Computed values

Within SevenNet-0+D3(BJ) (machine-learned potential), Bi2OS2 (C2/m, monoclinic) is found to have a lowest zone-center optical phonon frequency (negative if imaginary) of 41.83 cm^-1. cubic LaH2 (+3% (110) biaxial strain, out-of-plane dimension fixed) was studied in r2SCAN meta-GGA, where its electron-phonon coupling parameter equals 0.286 and its electron MFP at 300 K equals 7.040 nm.